Simulation summary

Calculations on RbTlMo2O8 [P-3m1] with r²SCAN yield a Mo–O nearest-neighbor distance of 1.72 Å, a Tl–O nearest-neighbor distance of 2.21 Å and a Rb–O nearest-neighbor distance of 3.00 Å.
With r²SCAN+rVV10, we obtain for RbCl3 [Pnma] a nearest-neighbour Cl–Cl distance of 2.19 Å and a Rb–Cl nearest-neighbor distance of 3.20 Å.
Calculations on Rb3CrF7 [P4/mbm] with r²SCAN+U yield a Cr–F nearest-neighbor distance of 1.81 Å and a Rb–F nearest-neighbor distance of 2.78 Å.
With r²SCAN, we obtain for RbCuBeSe2 [Cmme] a Be–Se nearest-neighbor distance of 2.28 Å, a Cu–Se nearest-neighbor distance of 2.28 Å and a Rb–Se nearest-neighbor distance of 3.54 Å.
Calculations on Y2RhGa [P4/mmm] with r²SCAN yield an Y–Rh nearest-neighbor distance of 2.98 Å and an Y–Ga nearest-neighbor distance of 3.08 Å.
With r²SCAN, we obtain for Ti4AlPN2 [P-6m2] a Ti–N nearest-neighbor distance of 2.09 Å, a Ti–P nearest-neighbor distance of 2.47 Å and a Ti–Al nearest-neighbor distance of 2.84 Å.
Calculations on Er5Ru2O12 [C2/m] with r²SCAN yield a Ru–O nearest-neighbor distance of 1.92 Å and an Er–O nearest-neighbor distance of 2.20 Å.
Calculations on Na6O(PO4)Br [F-43m] with r²SCAN yield a P–O nearest-neighbor distance of 1.55 Å, a Na–O nearest-neighbor distance of 2.21 Å and a Na–Br nearest-neighbor distance of 3.32 Å.
Calculations on Ag2CrH2F8 [C2/m] with r²SCAN+U yield a H–F nearest-neighbor distance of 0.98 Å, a Cr–F nearest-neighbor distance of 1.89 Å and an Ag–F nearest-neighbor distance of 2.35 Å.
Calculations on C19H11NO3 [P-1] with r²SCAN+rVV10 yield a H–O nearest-neighbor distance of 0.98 Å, a C–H nearest-neighbor distance of 1.08 Å, a C–O nearest-neighbor distance of 1.21 Å, a nearest-neighbour C–C distance of 1.37 Å and a C–N nearest-neighbor distance of 1.39 Å.
Calculations on Rb2Li3AlO4 [Ibam] with r²SCAN yield an Al–O nearest-neighbor distance of 1.78 Å, a Li–O nearest-neighbor distance of 1.94 Å and a Rb–O nearest-neighbor distance of 3.06 Å.
Calculations on Ti4WIr3 [P4/mmm] with r²SCAN yield a Ti–Ir nearest-neighbor distance of 2.65 Å and a Ti–W nearest-neighbor distance of 2.69 Å.
Calculations on Sc2TaB6 [P6/mmm] with r²SCAN yield a nearest-neighbour B–B distance of 1.78 Å, a Ta–B nearest-neighbor distance of 2.47 Å and a Sc–B nearest-neighbor distance of 2.49 Å.
With r²SCAN, we obtain for NiSiSb [P21/c] a Ni–Si nearest-neighbor distance of 2.30 Å and a Ni–Sb nearest-neighbor distance of 2.57 Å.
Calculations on RhZn2Ga [P21/m] with r²SCAN yield a nearest-neighbour Zn–Zn distance of 2.42 Å and a Rh–Ga nearest-neighbor distance of 2.54 Å.
Calculations on Ti3InO [Imma] with r²SCAN yield a Ti–O nearest-neighbor distance of 2.03 Å and a Ti–In nearest-neighbor distance of 2.92 Å.
With r²SCAN+rVV10, we obtain for CaGaAlSe4 [P4/nbm] a Ga–Se nearest-neighbor distance of 2.40 Å, an Al–Se nearest-neighbor distance of 2.41 Å and a Ca–Se nearest-neighbor distance of 3.16 Å.
With r²SCAN, we obtain for ScNb2Al [P4/mmm] a nearest-neighbour Nb–Nb distance of 2.84 Å and a Sc–Al nearest-neighbor distance of 2.84 Å.
Calculations on K2NaTlAs2 [Ibam] with r²SCAN+rVV10 yield a Tl–As nearest-neighbor distance of 2.80 Å, a Na–As nearest-neighbor distance of 2.98 Å and a K–As nearest-neighbor distance of 3.40 Å.
With r²SCAN, we obtain for Cu2TiF8 [C2/m] a Cu–F nearest-neighbor distance of 1.85 Å and a Ti–F nearest-neighbor distance of 1.87 Å.
With r²SCAN, we obtain for YScNiRu [F-43m] a Sc–Ni nearest-neighbor distance of 2.84 Å, an Y–Ni nearest-neighbor distance of 2.84 Å and an Y–Ru nearest-neighbor distance of 2.84 Å.
With r²SCAN, we obtain for AgHgF4 [I4/mcm] an Ag–F nearest-neighbor distance of 2.10 Å and a Hg–F nearest-neighbor distance of 2.39 Å.
Calculations on La4RuSn3 [Pmm2] with r²SCAN yield a La–Ru nearest-neighbor distance of 2.30 Å, a Ru–Sn nearest-neighbor distance of 2.92 Å, a nearest-neighbour Sn–Sn distance of 2.95 Å and a La–Sn nearest-neighbor distance of 3.19 Å.
With r²SCAN+rVV10, we obtain for C2H10N2O12S4Zn3 [C2/c] a N–H nearest-neighbor distance of 1.03 Å, a H–C nearest-neighbor distance of 1.09 Å, a S–O nearest-neighbor distance of 1.53 Å and a Zn–O nearest-neighbor distance of 1.94 Å.
With r²SCAN, we obtain for CoRuZnGa [I-4m2] a Co–Ga nearest-neighbor distance of 2.58 Å, a Co–Zn nearest-neighbor distance of 2.58 Å and a Ru–Zn nearest-neighbor distance of 2.58 Å.
With r²SCAN, we obtain for LaMgAgAu [F-43m] a La–Ag nearest-neighbor distance of 3.11 Å, a La–Au nearest-neighbor distance of 3.11 Å and a Mg–Ag nearest-neighbor distance of 3.11 Å.
Calculations on YPd4Cu3 [P4/mmm] with r²SCAN yield a Pd–Cu nearest-neighbor distance of 2.60 Å and an Y–Pd nearest-neighbor distance of 2.82 Å.
With r²SCAN, we obtain for KSeO3F [P-3m1] a Se–O nearest-neighbor distance of 1.61 Å, a Se–F nearest-neighbor distance of 1.76 Å and a K–O nearest-neighbor distance of 2.70 Å.
With r²SCAN+U+rVV10, we obtain for Cu2Mg2(PO4)2(OH)2·5H2O [C2/c] a H–O nearest-neighbor distance of 0.97 Å, a P–O nearest-neighbor distance of 1.52 Å, a Cu–O nearest-neighbor distance of 1.94 Å and a Mg–O nearest-neighbor distance of 2.04 Å.
With r²SCAN, we obtain for CaAl2SiO6 [P2/c] a Si–O nearest-neighbor distance of 1.62 Å, an Al–O nearest-neighbor distance of 1.72 Å and a Ca–O nearest-neighbor distance of 2.39 Å.
Calculations on C4H4IN3 [Cmce] with r²SCAN+rVV10 yield a H–N nearest-neighbor distance of 1.02 Å, a C–H nearest-neighbor distance of 1.09 Å, a C–N nearest-neighbor distance of 1.33 Å, a nearest-neighbour C–C distance of 1.39 Å and a C–I nearest-neighbor distance of 2.09 Å.
With r²SCAN+U, we obtain for Na2FeO4 [Cmcm] a Fe–O nearest-neighbor distance of 1.63 Å and a Na–O nearest-neighbor distance of 2.31 Å.